First-principles data

We ran r2SCAN on SrZn2InGe (strontium zinc indium germanide) in I4mm and found that its nearest neighbours (Zn–Ge) is 2.61 Å, its nearest neighbours (Zn–In) is 2.70 Å and its nearest neighbours (Sr–Ge) is 3.36 Å.

When GaNbF6 (gallium niobium fluoride) in R-3 is calculated with r2SCAN, the elastic constant (C11) is 12.7 GPa, the elastic constant (C12) is 3.5 GPa, the elastic constant (C13) is 8.4 GPa, the elastic constant (C33) is 19.1 GPa, the elastic constant (C44) is 6.3 GPa and the elastic constant (C14) is -3.3 GPa.